DFT results

We ran HSE06+D3 on PtSn2S6 [C2/m] and found that its effective mass of electrons is 0.45 m₀.

When neutral antisite Ge on the Ni sublattice in HfNi2Ge2 [I4/mmm] (25-atom cell) is calculated with PBEsol, the electronic density of states near the Fermi level (within about 0.4 eV) is 0.415 states/eV per atom.

When a neutral interstitial H atom in TiHf6N7 [R-3] (28-atom cell) is calculated with r²SCAN, the maximum host-atom displacement is 0.159 Å.

When the (100) AgW7 surface [Cmmm] (4.7 Å film) is calculated with HSE06, the E_vac − E_F is 4.2 eV.

We ran r²SCAN+D3(BJ) on a neutral missing Br atom in KHBr2 [P6_3/mmc] (32-atom cell) and found that its cell spin magnetic moment is 1 μ_B and its maximum spin magnetic moment on a single atom is 0.639 μ_B.

When a neutral missing vanadium atom in nickel(II) metavanadate (NiV2O6) [C2/c] (36-atom cell, from the pure elements) is calculated with r²SCAN, the formation energy is 13.6 eV.

When the (11-20) BiRhBaO6 surface [P312] (10.8 Å film) is calculated with r²SCAN, the ionization potential (IP) is 6.1 eV.

When PbRuLaSi [P2_1/m] is calculated with SG4, the electronic density of states near the Fermi level (within about 0.4 eV) is 0.463 states/eV per atom.

When GeBiSbTe4 [C2/m] is calculated with r²SCAN+rVV10, the effective mass of electrons is 0.11 m₀.

When an ultrathin sheet of SbTeCl [P3m1] (1 layer) is calculated with HSE06+D3(BJ), the calculated VBM–CBM gap is 2.2 eV.

We ran PBEsol+DMFT on a Mn dopant on a vanadium site in VNbTa2N4 [P-6m2] (1 in 4) and found that its largest persistent d-electron local moment in the paramagnet is 3.490 μ_B and its maximum equal-time d-shell moment is 3.729 μ_B.

We ran HSE06 on a slab cut parallel to the (001) plane of W6V5Ta (about 13 Å thick ({110} on the underlying cubic axes)) and found that its E_vac − E_F is 4.9 eV.

We ran PBEsol on an Ag dopant on a Pd site (site 2 of 3) in Al6AuPd5 [P2/m] (1 in 20) and found that its electronic density of states near the Fermi level (within about 0.4 eV) is 0.278 states/eV per atom.

When Al2In4Sr3 [C2/m] is calculated with HSE06 (remark: doubtful: it includes the strain energy of another functional's geometry), the formation energy is -0.4 eV/atom.

We ran PBEsol on InAgCdMgS4 [Cm] and found that its transverse acoustic velocity v_T in polycrystalline form is 1.942 km/s and its Debye temperature derived from elastic moduli is 226.9 K.

When a Sb dopant on a Ge site in GaCa2GeAs [P2_1/m] (1 in 6) is calculated with r²SCAN, the unit-cell parameter a is 7.346 Å, the lattice constant b is 4.170 Å, the lattice parameter c is 9.008 Å, the ⟨d_NN⟩ (dopant site, 2-fold coordination) is 2.691 Å and the relative change in volume per atom is 1.139 %.